First-principles data

α-Li3N / diffusion Monte Carlo on cohesion (with LDA's fixed nodes, against r²SCAN) / cohesive energy correction ΔE_coh from diffusion quantum Monte Carlo 0.02 eV/atom
praseodymium nickel germanide (Pr2Ni3Ge5) [Ibam], (121)-oriented surface, nonmagnetic calculation / DFT (r2SCAN) / vacuum work function 3.07 eV